Calculated properties

| compound | case | method | remark | shortest Si–Br bond [Å] | Si-Br bond length (max) [Å] | silicon–oxygen bond distance to the surface [Å] | silicon–iridium bond distance to the surface [Å] | perpendicular height above the outermost heavy atom of the adsorbate-free substrate [Å] |
|---|---|---|---|---|---|---|---|---|
| p(2×2)-O/Ir(111) (0.25 ML, fcc hollow) | Si atom (in Br2Si; bonded to 2 Br, and to O and Ir of the surface) of reacted SiBr4 (split into Br2Si (on Ir and O) and 2 × Br (on Ir)), areal coverage of 0.98 per square nanometer | r2SCAN+rVV10 | other products may be lower | 2.23 | 2.36 | 1.61 | 2.33 | 0.9 |